Formula; Symmetry; System; Functional; Remark; Result
InMg2SrGe; I4mm, tetragonal; (100) face, 4.5 Å film; LDA; doubtful: it includes the strain energy of another functional's geometry; surface energy σ 1.0 J/m^2
MnYbSb2; P4/nmm, tetragonal; point defect V_{Sb}⁰ (8-fold site), 32-atom cell, from the pure elements; MACE-MPA-0 (machine-learned potential); -; E_form 0.8 eV
In2SeS; Pmn21, orthorhombic; (110) face, 11.4 Å film; r2SCAN; -; ionisation energy 5.8 eV
ZrTaS4; P2/m, monoclinic; point defect Ta_{i}⁰, 24-atom cell; LDA; -; density of states within about 0.4 eV of the Fermi energy 0.496 states/eV per atom